Computed values

Task: estimate the r2SCAN meta-GGA result for Sc3InO (Cmcm, orthorhombic).
Answer: interband ε_2 averaged over 800–2500 nm 23